DFT results

LAK ΔSCF on r²SCAN geometries run on amorphous In-Ga-Zn-O (In:Ga:Zn = 2:3:1), Ga atom (neighbours O at 1.81, 1.81, 1.84 and 1.86 Å; nearest metal Ga at 3.16 Å), defect-free quenched configuration #6 (remark: not checked against measurements; a learned potential made the glass) finished: core-level Ga 2p binding-energy shift (relative to its element's mean in the defect-free film) = 0.12 eV
LAK ΔSCF on r²SCAN geometries run on amorphous InGaZnO4 of low density (5.53 g/cm³), metal with a share of the trapped electrons at an O vacancy holding one H (charge -1; with two electrons trapped on metals) (remark: not checked against measurements; a learned potential made the glass; without the cell's charged background, about 0.2 eV higher per unit of positive charge; some sites may ionize in a larger cell; some sites include a lasting rearrangement of the glass; most sites are probably less stable than at charge +1) finished: core-level Ga 2p binding-energy shift (relative to its element's mean in the defect-free film, mean over 5 sites where that is Ga) = -0.82 eV, core-level Ga 2p binding-energy shift (relative to its element's mean in the defect-free film, lowest of 5 sites where that is Ga) = -1.25 eV, core-level Ga 2p binding-energy shift (relative to its element's mean in the defect-free film, highest of 5 sites where that is Ga) = -0.38 eV
LAK ΔSCF on r²SCAN geometries run on amorphous In-Ga-Zn oxide (In:Ga:Zn = 10:1:1), Ga atom (with a share of the trapped electrons; neighbours O at 1.84, 1.88 and 1.91 Å; nearest metal In at 2.86 Å; 1.61 Å from the defect) at an O vacancy with one H 2.7 Å away (charge -1; as H on metal; the missing O was bonded to 3 In; the metals nearest to the vacant site are Ga at 1.6 Å, In at 2.1 Å, In at 2.1 Å, In at 2.2 Å and In at 3.9 Å) (remark: not checked against measurements; a learned potential made the glass; it may ionize in a larger cell; metals trap two of the electrons, and in HSE06 such forms are almost never as stable as charge +1; without the cell's charged background, about 0.2 eV higher per unit of positive charge) finished: core-level Ga 2p binding-energy shift (relative to its element's mean in the defect-free film) = -0.40 eV
LAK ΔSCF on r²SCAN geometries run on amorphous In-Ga-O with In:Ga = 1:5, Ga atom (neighbours O at 1.79, 1.85, 1.86 and 1.96 Å; nearest metal Ga at 2.90 Å; 1.8 Å from the defect) at an O vacancy (charge +2; the missing O was bonded to 3 Ga; nearest metals Ga at 1.8 Å, Ga at 2.0 Å, Ga at 2.3 Å, Ga at 2.5 Å and Ga at 3.2 Å) (remark: not checked against measurements; a learned potential made the glass; includes a lasting rearrangement of the glass; without the cell's charged background, about 0.2 eV higher per unit of positive charge) finished: core-level Ga 2p binding-energy shift (relative to its element's mean in the defect-free film) = 0.49 eV
HSE06 ΔSCF on r²SCAN geometries run on amorphous Ga-Zn oxide (Ga:Zn = 1:1), Ga atom (neighbours O at 1.82, 1.82 and 1.87 Å; H at 1.66 Å; nearest metal Ga at 3.05 Å; 1.66 Å from the defect) at an O vacancy holding one H (charge +1; as H on metal; the missing O was bonded to 2 Ga and 1 Zn; nearest metals Ga at 1.8 Å, Zn at 2.0 Å, Ga at 2.8 Å, Ga at 3.5 Å and Ga at 3.6 Å) (remark: not checked against measurements; a learned potential made the glass; without the cell's charged background, about 0.2 eV higher per unit of positive charge) finished: core-level Ga 2p binding-energy shift (relative to its element's mean in the defect-free film) = 0.44 eV
r²SCAN ΔSCF run on amorphous Ga-Zn oxide (Ga:Zn = 5:1), Ga atom (neighbours O at 1.80, 1.81 and 1.87 Å; H at 1.67 Å; nearest metal Ga at 2.76 Å; 1.67 Å from the defect) at an O vacancy holding one H (charge +1; as H on metal; the missing O was bonded to 3 Ga; nearest metals Ga at 1.7 Å, Ga at 1.8 Å, Ga at 2.6 Å, Ga at 3.3 Å and Ga at 3.4 Å) (remark: not checked against measurements; a learned potential made the glass; includes a lasting rearrangement of the glass; without the cell's charged background, about 0.2 eV higher per unit of positive charge) finished: core-level Ga 2p binding-energy shift (relative to its element's mean in the defect-free film) = 0.66 eV
HSE06 ΔSCF on r²SCAN geometries run on amorphous In-Ga-O with In:Ga = 1:1, Ga atom (with a share of the trapped electrons; neighbours O at 1.89, 1.90 and 1.94 Å; nearest metal In at 2.66 Å; 1.97 Å from the defect) at an O vacancy holding one H (charge -1; as H on metal; the missing O was bonded to 1 In and 2 Ga; nearest metals Ga at 2.0 Å, Ga at 2.2 Å, In at 2.3 Å, In at 2.8 Å and In at 3.5 Å) (remark: not checked against measurements; a learned potential made the glass; metals trap two of the electrons, and in HSE06 such forms are almost never as stable as charge +1; includes a lasting rearrangement of the glass; without the cell's charged background, about 0.2 eV higher per unit of positive charge) finished: core-level Ga 2p binding-energy shift (relative to its element's mean in the defect-free film) = -0.57 eV
r²SCAN ΔSCF on HSE06 geometries run on SiO2 on the polar planes of GaN, Ga atom (bonded to 2 N at 2.14 to 2.17 Å with an angle of 96°; 2.3 Å from the defect's centre; 0.2 Å into the GaN from the interface at the Ga face (0001) of GaN) at an N vacancy (charge -1; 1.3 Å into the GaN from the interface at the Ga face (0001) of GaN) in a stack (remark: atoms' shifts narrowly missed their lab check; one small model of the interface; atoms move off their sites) finished: core-level Ga 2p binding-energy shift (relative to the mean line inside the GaN without the defect) = -1.29 eV
r²SCAN ΔSCF run on amorphous Ga-Zn-O with Ga:Zn = 1:5, Ga atom (with a share of the trapped electrons; neighbours O at 1.88, 1.88 and 1.99 Å; nearest metal Zn at 2.50 Å; 2.54 Å from the defect) at interstitial H (charge -1; as a hydroxyl; nearest metals Zn at 2.3 Å, Zn at 2.4 Å, Zn at 2.5 Å, Ga at 2.5 Å and Zn at 2.7 Å) (remark: not checked against measurements; a learned potential made the glass; metals trap two of the electrons, and in HSE06 such forms are almost never as stable as charge +1; includes a lasting rearrangement of the glass; without the cell's charged background, about 0.2 eV higher per unit of positive charge) finished: core-level Ga 2p binding-energy shift (relative to its element's mean in the defect-free film) = -0.20 eV